First-principles data

| Compound | Case | Functional | Remark | Result |
|---|---|---|---|---|
| (0001)-oriented Ru with a (2×2) superstructure of hcp-bound O (one O per four surface Ru atoms) | reaction Ru(tmm)(CO)3 → C7H5O3Ru* + H* (by C-H scission, on the surface's metal atoms; Ru(tmm)(CO)3 = tricarbonyl(trimethylenemethane)ruthenium) at a full inhibitor layer of (dimethylamino)trimethylsilane (bound by SiMe3(NMe2) → SiC3H9* + C2H6N*; 1.1 per nm²), 1.76 nm² surface unit cell | r²SCAN+rVV10 | the inhibitors move aside, over an unknown barrier | TS bond length of the reacting C–H pair 1.66 Å; TS bond length of the reacting H–Ru pair 1.64 Å; TS bond length of the reacting C–Ru pair 2.21 Å |
| bare W(110) surface | reaction Hf(OiPr)4 → C12H27HfO4* + H* (by C-H scission; Hf(OiPr)4 = tetraisopropoxohafnium) at a full inhibitor layer of aniline (bound by aniline → C6H6N* + ½ H2; 2.7 per nm²), 1.48 nm² surface unit cell | r²SCAN+rVV10 | - | TS bond length of the reacting C–H pair 1.45 Å; TS bond length of the reacting H–W pair 2.13 Å; TS bond length of the reacting C–W pair 2.90 Å |